First-principles data

Task: estimate the r2SCAN result for the (100) surface of AuBiAs [P213].
Answer: r2SCAN energy change on adsorption of O₂ without dissociation -0.46 eV